Computed values

| crystal | symmetry | case | theory | remark | energy of substitution [eV] |
|---|---|---|---|---|---|
| La₂InSi₂ | P4/mbm, #127 | Bi_{Si}, 1-in-12 replacement | DFT (r2SCAN) | - | 0.32 |
| Mg3IrCu2 | P-3m1 | Ni substituting for Cu (site 3 of 3), 1 in 12 | DFT-PBEsol | - | -0.02 |
| Nb3Ir | Pm-3n | Sb substituting for Ir, 1 in 8 | r2SCAN+SOC | - | 1.25 |
| rock-salt tin selenide | Fm-3m, #225 | Ti_{Sn}, 1-in-16 replacement | r2SCAN+rVV10 | - | -0.55 |
| Nb₄SnC₂P | P-6m2, #187 | Al_{Sn}, 1-in-4 replacement | PET-MAD-S 1.6 (machine-learned potential) | - | -0.48 |
| ScNi₂Al | Fm-3m, #225 | Cu_{Ni}, 1-in-16 replacement | DFT (r2SCAN) | - | 0.43 |
| CuBS₂ | I-42d, #122 | In_{B}, 1-in-8 replacement | MS1 | doubtful: it includes the strain energy of another functional's geometry | 0.81 |
| Rh₇Ni | Fm-3m, #225 | Cu_{Ni}, 1-in-4 replacement | DFT (r2SCAN) | doubtful | 0.19 |
| Ba₃NiO₄ | R-3c, #167 | F_{O} (next to 6 Ba), 1-in-16 replacement | r2SCAN+rVV10 | doubtful: it includes the strain energy of another functional's geometry | -1.59 |
| CuAu-ordered copper indium sulfide | - | Au_{In}, 1-in-8 replacement | r2SCAN+D3(BJ)-ATM | doubtful: it includes the strain energy of another functional's geometry | 2.38 |
| TaCo₂Al | Fm-3m, #225 | Na_{Ta}, 1-in-8 replacement | PET-OMat-S (machine-learned potential) | - | 2.08 |
| K₂Zn₃O₄ | C2/c, #15 | S_{O} (site 1 of 2), 1-in-16 replacement | DFT-PBEsol | - | 1.24 |
| ScTlGeBr₆ | P312, #149 | Pb_{Tl}, 1-in-6 replacement | DFT (LDA) | doubtful: it includes the strain energy of another functional's geometry | 1.42 |
| beta-cobalt aluminide | - | Zn_{Al}, 1-in-16 replacement | optB88-vdW | doubtful: it includes the strain energy of another functional's geometry | 1.08 |
| MoSi2-type Cr₂Al | - | W_{Cr}, 1-in-18 replacement | DFT (r2SCAN) | - | 0.28 |
| Y₄Ge₂N | I4/mmm, #139 | Sn_{Ge}, 1-in-10 replacement | DFT (r2SCAN) | - | 0.14 |
| α′-Ag₃In | - | Cu_{In}, 1-in-8 replacement | hybrid DFT (HSE06) | doubtful | 0.32 |
| ZrTa₅Al₂C₄ | P-3m1, #164 | Nb_{Ta} (site 3 of 3), 1-in-20 replacement | DFT-PBEsol | - | 0.09 |
| IrGe4 | P3121 | Ca substituting for Ir, 1 in 6 | PET-OMat-S (machine-learned potential) | - | 1.89 |
| Cd3ZnS3Te | P1 | Sb substituting for Cd (site 2 of 6), 1 in 12 | PET-OMat-S (machine-learned potential) | - | 1.80 |
| Ta₃NbMoS₁₀ | Cm, #8 | Cl_{S} (site 7 of 10), 1-in-30 replacement | PET-OMAD-S (machine-learned potential) | doubtful: it includes the strain energy of another functional's geometry | -0.61 |
| Ge5Te6 | C2/m | Sb substituting for Ge (site 1 of 3), 1 in 15 | DFT-PBEsol | - | -0.12 |
| scheelite-type scandium vanadate | - | Pd_{V}, 1-in-4 replacement | hybrid DFT (HSE06) | doubtful: it includes the strain energy of another functional's geometry | 10.40 |
| Sr2CaAu2 | P4/mbm | Cd substituting for Ca, 1 in 6 | hybrid DFT (HSE06) | doubtful: it includes the strain energy of another functional's geometry | -0.05 |